With r2SCAN+D3(BJ)-ATM, we obtain for C12H16CdN2Se8 (C2/m) a cell volume per atom of 15 Å^3/atom.
Calculations on Nb3MnFe2 (P4/mmm) with DFT-r2SCAN yield a cell volume per atom of 14 Å^3/atom.
Calculations on Zr3Bi2As (Cmcm) with DFT-r2SCAN yield a cell volume per atom of 23 Å^3/atom.
Calculations on Co2FePtNi2 (P4mm) with DFT-r2SCAN yield a cell volume per atom of 12 Å^3/atom.